Computed values

At the PBEsol level, Pd6GeSi2 (space group P-62m, no. 189) (under uniaxial strain of +1.5% in the [11-20] direction) shows a density of electronic states g(E) within roughly 0.2 eV on either side of the Fermi level of 0.223 states/eV per atom, an energy difference ΔE with respect to the unstrained lattice of 0.969 meV per atom and a uniaxial stress σ (positive in tension) of 1.389 GPa.
According to PET-MAD-S 1.6+D3(BJ) (machine-learned potential), Rb5PH2 (space group P4/mmm, no. 123) has an enthalpy of formation of -0.20 eV per atom.
At the r²SCAN level, ScCu2InO4 (space group P-3m1, no. 164) (under biaxial strain of -1.5% in the (0001) plane) shows a calculated smallest direct gap of 1.607 eV.
At the PET-OMAD-S (machine-learned potential) level, YIn2N3 (space group Immm, no. 71) shows a Voigt–Reuss–Hill shear modulus of 90.32 GPa, an aggregate Young's modulus Y (VRH) of 228.5 GPa, a ν_VRH of 0.265, an aggregate compressional wave velocity V_P of 6.106 km s⁻¹, a transverse wave speed c_T in a polycrystalline solid of 3.452 km s⁻¹ and a Debye temperature Θ_D from the average sound velocity of 484.1 K.
According to PBEsol, Zn2SSe (space group P3m1, no. 156) has a Voigt–Reuss–Hill shear modulus of 30.62 GPa, an aggregate Young's modulus Y (VRH) of 80.33 GPa, a C11 of 113.7 GPa, a C12 of 53.36 GPa and a C13 of 42.46 GPa.
According to LDA, Ta2O5 (space group C2/m, no. 12) (initially C2/m) has a calculated bandgap of 2.04 eV. In the lab, Ta2O5 (phase not stated) shows a band gap of 4.2 eV (300 K).
According to PBE0@PBE, HfSnO4 (space group P-4m2, no. 115) has a calculated smallest direct gap of 4.372 eV.
At the PET-OMat-S (machine-learned potential) level, rock-salt GaN shows a Voigt–Reuss–Hill shear modulus of 131.0 GPa, an aggregate Young's modulus Y (VRH) of 325.1 GPa, a C11 of 308.4 GPa, a C12 of 159.0 GPa, a C44 of 190.9 GPa and a ν_VRH of 0.240. As measured, GaN (P63mc) has a shear modulus of 118 GPa, a Young's modulus of 290 GPa and a Poisson's ratio of 0.183 (298 K).
According to PET-OMat-S (machine-learned potential), AsGa2AlN4 (space group P-42m, no. 111) has an enthalpy of formation of -0.24 eV per atom.
According to PBE+D3(BJ), TiS2 (space group P-3m1, no. 164) has a density of electronic states g(E) within roughly 0.2 eV on either side of the Fermi level of 0.179 states/eV per atom and an average electron speed at the Fermi level of 3.335 10⁵ m/s.
At the PET-OMAD-S (machine-learned potential) level, Li2PbNSb (space group P4/mmm, no. 123) shows a volume per atom of 17.8 A^3/atom.
According to PET-OMat-S (machine-learned potential), WC-type NbN (remark: without LO-TO splitting) has a highest optical phonon frequency at Γ of 531 cm⁻¹.
At the LDA level, TiMo2ReTe8 (space group P-6m2, no. 187) shows a density of electronic states g(E) within roughly 0.4 eV on either side of the Fermi level of 0.434 states/eV per atom.
According to PET-OMAD-S (machine-learned potential), Ge3Si (space group P-3m1) (-0.8% uniaxial strain along [0001]) has an energy difference ΔE with respect to the unstrained lattice of 0.540 meV per atom and a uniaxial stress σ (positive in tension) of -1.035 GPa.
At the r²SCAN level, ZrNiSi2 (space group Pmn21) shows a density of electronic states g(E) within roughly 0.2 eV on either side of the Fermi level of 0.263 states/eV per atom.
At the SevenNet-l3i5 (machine-learned potential) level, AgNbO2S (space group Ima2, no. 46) (remark: without LO-TO splitting) shows a highest optical phonon frequency at Γ of 807 cm⁻¹.
At the MACE-MPA-0 (machine-learned potential) level, BIn3As4 (space group Amm2, no. 38) shows an enthalpy of formation of 0.03 eV per atom.
According to PBEsol, LiC (space group Immm, no. 71) (remark: doubtful) has a longest Li–neighbour distance in the first coordination sphere of 2.551 Å.
According to GFN1-xTB (tight binding), AlB5N6 (space group P3m1) (+2% uniaxial strain along [1-100], other dimensions held) has an energy difference ΔE with respect to the unstrained lattice of 5.343 meV per atom and a uniaxial stress σ (positive in tension) of 12.41 GPa.
According to PBEsol, Mg2HfTiO6 (space group Fm-3m) (remark: doubtful) has a hole effective mass m_h* harmonically averaged over directions of 1.498 m_0.
According to PBE, CoPtSSe (space group P-6m2) (on the lattice of CoNiSSe) has a mean NN distance of 2.392 Å and an average nearest-neighbor distance at the 8-coordinate Pt site of 2.573 Å.
According to PBEsol, GeZr2SnO8 (space group Amm2) has a calculated density of 6.299 g/cm³, a mean NN distance of 1.970 Å, a lattice parameter a of 3.576 Å, a lattice parameter b of 6.887 Å, a lattice constant c of 10.74 Å and an average nearest-neighbor distance at the 4-coordinate Ge site of 1.903 Å.
According to PBEsol, Pb2SSe (space group P4/mmm, no. 123) has a lattice parameter a of 4.244 Å, a lattice constant c of 6.003 Å, a calculated density of 8.069 g/cm³ and a mean NN distance of 3.001 Å.
At the PBE+D3(BJ) level, α-SnO (space group P4/nmm) (+2.4% uniaxial strain along [001], other dimensions held) shows a mean NN distance of 2.246 Å, a min. Sn–1NN distance of 2.246 Å and a longest Sn–neighbour distance in the first coordination sphere of 2.246 Å.